PBE run on Sb2O3 (antimony(III) oxide) (Cmc21, orthorhombic) finished: density = 4.64 g/cm³, energy above competing phases = 5 meV/atom, cohesive energy = 4.23 eV/atom; vs experiment: Sb2O3 (phase not stated): cohesive energy = 4.14 eV per atom (heats of formation); Sb2O3 (valentinite, Pccn): density = 5.76 g/cm³ (printed as specific gravity)
r2SCAN+rVV10 run on O31 Se15 Sr1 (Pm, monoclinic) finished: density = 4.38 g/cm³, energy above competing phases = 28 meV/atom, cohesive energy = 3.66 eV/atom
r2SCAN+U run on o-lithium manganese(III) oxide finished: density = 4.23 g/cm³, energy above competing phases = 10 meV/atom; vs experiment: density = 4.2 g/cm³ (orthorhombic)
r2SCAN run on Fe3Pb (Pm-3m) finished: density = 10.47 g/cm³, energy above competing phases = 363 meV/atom, cohesive energy = 3.84 eV/atom, states at Fermi level = 0.47 per eV per atom
r2SCAN+rVV10 run on Bi2 I3 In1 O3 (Pmmn, orthorhombic) finished: density = 7.25 g/cm³, energy above competing phases = 43 meV/atom, cohesive energy = 3.44 eV/atom
r2SCAN run on Ag3 Al2 Ca1 (P6/mmm, hexagonal) finished: density = 5.87 g/cm³, cohesive energy = 3.22 eV/atom, states at Fermi level = 0.35 per eV per atom
r2SCAN run on Al2 Mg1 P2 (R-3m, rhombohedral) finished: density = 2.38 g/cm³, energy above competing phases = 112 meV/atom, cohesive energy = 3.69 eV/atom
r2SCAN+rVV10 run on Br4 I2 Pd1 Tl2 (I4/mmm, tetragonal) finished: density = 6.31 g/cm³, energy above competing phases = 26 meV/atom, cohesive energy = 2.56 eV/atom
r2SCAN run on Lu1 Mn2 Si2 (I4/mmm, tetragonal) finished: density = 7.45 g/cm³, energy above competing phases = -49 meV/atom, cohesive energy = 4.64 eV/atom, states at Fermi level = 0.37 per eV per atom
r2SCAN+rVV10 run on SrGeO2(OH)2 (Fdd2) finished: density = 4.12 g/cm³, cohesive energy = 4.76 eV/atom
r2SCAN+U run on Sr5Cr4O9 (Amm2) finished: density = 5.03 g/cm³
r2SCAN run on Ba2AuSb (Fm-3m) finished: density = 6.97 g/cm³, cohesive energy = 3.63 eV/atom